Computed values

## Si(111), with one Br on each top Si atom, etch step (*Si)3SiBr + Cl(g) → Si-Cl-Si, with the radical bridging the two atoms whose bond has parted (Cl• breaking the Si-Si back bond), 1.15 nm² cell
r²SCAN+rVV10 results
remark: not checked against measurements; without the halogen atom's spin-orbit coupling
reaction energy (from the separated reactants to the product, at the best site found): 0.44 eV

## Ru(0001) (clean surface), surface Ru atom (bonded to 9 Ru, and to W of the adsorbate; level with the adsorbate-free surface's top heavy atom) beside the adsorbed product of the step W(CO)6 → W(CO)5* + CO*, adsorption density 0.99 nm⁻²
RPBE ΔSCF on r²SCAN+rVV10 geometries results
remark: its lab check passed, but had no case like this; the product may have lower forms
core-level Ru 3d5/2 binding energy (from the Fermi level, calibrated to one measured line): 279.67 eV
core-level Ru 3d5/2 binding-energy shift (relative to the substrate's own line): -0.32 eV